Computed values

## gaseous Mo(iPrCp)⁻, septet, anion of: (isopropylcyclopentadienyl)molybdenum
r²SCAN-D4//ωB97X-D3(BJ) results
electronic energy of the triplet relative to the septet: 0.78 eV
E_elec(S=2) − E_elec(S=3): 0.64 eV